DFT results

Calculations on the H_{i}-N_{O} associate in Mg1 O1 (in its lowest form at each charge) with DD-r2SCAN (remark: the pair may not be bound; not checked against measurements) yield a relaxation volume (charge -2, Fermi level at the valence band top) of 17.2 Å³, a relaxation volume (charge -2, Fermi level at the conduction band bottom) of -3.6 Å³, a slope of the formation energy with tensile biaxial strain in the (001) plane (charge -2, Fermi level at the valence band top, minimum over orientations) of -298 meV/%, a slope of the formation energy with tensile biaxial strain in the (001) plane (charge -2, Fermi level at the valence band top, maximum over orientations) of -258 meV/%, a slope of the formation energy with tensile strain under uniaxial stress along [110] (charge -2, Fermi level at the valence band top, minimum over orientations) of -147 meV/% and a slope of the formation energy with tensile strain under uniaxial stress along [110] (charge -2, Fermi level at the valence band top, maximum over orientations) of -115 meV/%.
With DD-r2SCAN, we obtain for an O_{F} center in cubic CaF2 (in its lowest form at each charge) (remark: not checked against measurements) a relaxation volume (charge 0) of 2.4 Å³.
Calculations on F on O's site next to N on O's site in α-Al2O3 (space group R-3c) (in its lowest form at each charge) with HSE06 hybrid DFT (remark: not checked against measurements) yield a relaxation volume (charge 0) of 4.0 Å³, a slope of the formation energy with tensile biaxial strain in the (001) plane (charge 0) of -98 meV/%, a slope of the formation energy with tensile strain under uniaxial stress along [100] (charge 0, minimum over orientations) of -59 meV/% and a slope of the formation energy with tensile strain under uniaxial stress along [100] (charge 0, maximum over orientations) of -7 meV/%.
Calculations on the O–vacancy complex in Au (space group Fm-3m, #225) (O next to 3 Au) with r2SCAN meta-GGA (remark: rough, from a coarse k-mesh) yield a relaxation volume of -1.3 Å³.
With r2SCAN meta-GGA, we obtain for a N_{C} center in cubic diamond (C) (in its lowest form at each charge) a relaxation volume (charge +1, Fermi level at the valence band top) of -0.2 Å³, a relaxation volume (charge +1, Fermi level at the conduction band bottom) of 0.7 Å³, a slope of the formation energy with tensile biaxial strain in the (001) plane (charge +1, Fermi level at the valence band top) of 9 meV/% and a slope of the formation energy with tensile strain under uniaxial stress along [110] (charge +1, Fermi level at the valence band top) of 4 meV/%.
Calculations on the V_{Si}-V_{O} associate in zircon-type HfSiO4 (in its lowest form at each charge) with DD-r2SCAN (remark: not checked against measurements) yield a relaxation volume (charge -2, Fermi level at the valence band top) of 5.6 Å³, a relaxation volume (charge -2, Fermi level at the conduction band bottom) of -2.2 Å³, a slope of the formation energy with tensile biaxial strain in the (001) plane (charge -2, Fermi level at the valence band top) of -98 meV/%, a slope of the formation energy with tensile strain under uniaxial stress along [100] (charge -2, Fermi level at the valence band top, minimum over orientations) of -89 meV/% and a slope of the formation energy with tensile strain under uniaxial stress along [100] (charge -2, Fermi level at the valence band top, maximum over orientations) of -4 meV/%.
With r2SCAN meta-GGA, we obtain for a Cu_{Si} center in α-quartz SiO2 (in its lowest form at each charge) (remark: not checked against measurements) a relaxation volume (charge -1, Fermi level at the valence band top) of 8.1 Å³ and a relaxation volume (charge -1, Fermi level at the conduction band bottom) of -6.8 Å³.
With RPBE, we obtain for the N–vacancy complex in Co (space group Fm-3m, #225) (ferromagnetic, N next to 5 Co) (remark: rough, from a coarse k-mesh) a relaxation volume of 0.9 Å³.
Calculations on a B_{Si} center in Ni1 Si2 (space group Fm-3m, #225) with r2SCAN meta-GGA (remark: the real crystal may never be dilute in its defects) yield a relaxation volume (192-site supercell) of -8.9 Å³, a distance from the defect atom to the nearest Ni atom of 2.27 Å and a Bader charge of the B defect atom of -0.14 e.
With r2SCAN meta-GGA, we obtain for a Ni_{Al} center in Al3 Ni2 (space group P-3m1, #164) (the 2d Al site) a relaxation volume (180-site supercell) of -3.7 Å³, a distance from the defect atom to the nearest Ni atom of 2.44 Å and a Bader charge of the Ni defect atom of -0.55 e.
Calculations on N on O's site next to Ti on Hf's site in monoclinic HfO2 (space group P21/c) (in its lowest form at each charge) with DD-r2SCAN (remark: not checked against measurements) yield a relaxation volume (charge +3, Fermi level at the valence band top) of -1.4 Å³, a relaxation volume (charge +3, Fermi level at the conduction band bottom) of 2.4 Å³, a slope of the formation energy with tensile biaxial strain in the (001) plane (charge +3, Fermi level at the valence band top) of 46 meV/% and a slope of the formation energy with tensile strain under uniaxial stress along [100] (charge +3, Fermi level at the valence band top) of 54 meV/%.
Calculations on a Co_{In} center in bixbyite In2O3 (space group Ia-3, #206) (in its lowest form at each charge) with r2SCAN meta-GGA (remark: not checked against measurements) yield a relaxation volume (charge +1, Fermi level at the valence band top) of -11.8 Å³ and a relaxation volume (charge +1, Fermi level at the conduction band bottom) of -6.4 Å³.
With DFT (PBEsol), we obtain for the V_{Pt}-Cu_{Pt} associate in Pt (in the lowest form on its migration path) (remark: a rival form or path lies close; this method missed its lab check) a relaxation volume of -9.9 Å³.
With DFT (PBEsol), we obtain for a Fe_{i} center in Hf1 O4 Zr1 (space group Pc, #7) (an ordered alloy, in the lowest form on its migration path) (remark: a rival form or path lies close; not checked against measurements) a relaxation volume (charge +3, Fermi level at the valence band top) of 14.0 Å³ and a relaxation volume (charge +3, Fermi level at the conduction band bottom) of 20.7 Å³.
With DD-r2SCAN, we obtain for As on Ge's site next to interstitial O in diamond-cubic Ge (space group Fd-3m) (in its lowest form at each charge) a relaxation volume (charge +1, Fermi level at the valence band top) of 15.7 Å³, a relaxation volume (charge +1, Fermi level at the conduction band bottom) of 23.5 Å³, a slope of the formation energy with tensile biaxial strain in the (001) plane (charge +1, Fermi level at the valence band top, minimum over orientations) of -99 meV/%, a slope of the formation energy with tensile biaxial strain in the (001) plane (charge +1, Fermi level at the valence band top, maximum over orientations) of -92 meV/%, a slope of the formation energy with tensile strain under uniaxial stress along [110] (charge +1, Fermi level at the valence band top, minimum over orientations) of -86 meV/% and a slope of the formation energy with tensile strain under uniaxial stress along [110] (charge +1, Fermi level at the valence band top, maximum over orientations) of -5 meV/%.
Calculations on the H_{i}-Al_{Zr} associate in monoclinic ZrO2 (space group P2_1/c, #14) (in its lowest form at each charge) with DD-r2SCAN (remark: not checked against measurements) yield a relaxation volume (charge -2, Fermi level at the valence band top) of 2.0 Å³, a relaxation volume (charge -2, Fermi level at the conduction band bottom) of 1.4 Å³, a slope of the formation energy with tensile biaxial strain in the (001) plane (charge -2, Fermi level at the valence band top) of 69 meV/% and a slope of the formation energy with tensile strain under uniaxial stress along [100] (charge -2, Fermi level at the valence band top) of -106 meV/%.
With HSE06 hybrid DFT, we obtain for the V_{Zn}-Si_{Zn} associate in O1 Zn1 (in its lowest form at each charge) (remark: not checked against measurements) a relaxation volume (charge 0) of -2.3 Å³, a slope of the formation energy with tensile biaxial strain in the (001) plane (charge 0) of -6 meV/%, a slope of the formation energy with tensile strain under uniaxial stress along [100] (charge 0, minimum over orientations) of -20 meV/% and a slope of the formation energy with tensile strain under uniaxial stress along [100] (charge 0, maximum over orientations) of 14 meV/%.
With r2SCAN meta-GGA, we obtain for the V_{O}-N_{O} associate in cubic Y2O3 (space group Ia-3, #206) (in its lowest form at each charge) (remark: not checked against measurements) a relaxation volume (charge 0) of 3.7 Å³.
Calculations on Al vacancy in Ni5Al3 (space group Cmmm) (site of multiplicity 2 and symmetry mmm, with the a axis shorter than b) with r2SCAN meta-GGA yield a relaxation volume (128-site supercell) of -7.3 Å³.
With HSE06 hybrid DFT, we obtain for Ge on Al's site next to a vacancy of Al in wurtzite AlN (space group P63mc) (in the lowest form on its migration path) (remark: a rival form or path lies close; not checked against measurements) a relaxation volume (charge -2, Fermi level at the valence band top) of 5.9 Å³ and a relaxation volume (charge -2, Fermi level at the conduction band bottom) of -8.1 Å³.
Calculations on the H_{i}-Cu_{Ga} associate in As1 Ga1 (in its lowest form at each charge) with HSE06 hybrid DFT yield a relaxation volume (charge -1, Fermi level at the valence band top) of 5.9 Å³, a relaxation volume (charge -1, Fermi level at the conduction band bottom) of -13.0 Å³, a slope of the formation energy with tensile biaxial strain in the (001) plane (charge -1, Fermi level at the valence band top) of -31 meV/% and a slope of the formation energy with tensile strain under uniaxial stress along [110] (charge -1, Fermi level at the valence band top) of -15 meV/%.
With DD-r2SCAN, we obtain for W on In's site next to a vacancy of Zn in InGaZnO4 (space group P2/m) (with its cations ordered, in its lowest form at each charge) (remark: not checked against measurements) a relaxation volume (charge 0) of -3.9 Å³.
With DFT (PBEsol), we obtain for a W_{i} center in Si (in the lowest form on its migration path) (remark: the same calculation in r2SCAN missed its lab check) a relaxation volume (charge +1, Fermi level at the valence band top) of 3.0 Å³ and a relaxation volume (charge +1, Fermi level at the conduction band bottom) of 0.0 Å³.
Calculations on a S_{Si} center in 4H-SiC (in its lowest form at each charge) with HSE06 hybrid DFT (remark: not checked against measurements) yield a relaxation volume (charge +2, Fermi level at the valence band top) of -3.4 Å³, a relaxation volume (charge +2, Fermi level at the conduction band bottom) of -2.6 Å³, a slope of the formation energy with tensile biaxial strain in the (001) plane (charge +2, Fermi level at the valence band top) of 17 meV/% and a slope of the formation energy with tensile strain under uniaxial stress along [100] (charge +2, Fermi level at the valence band top) of 7 meV/%.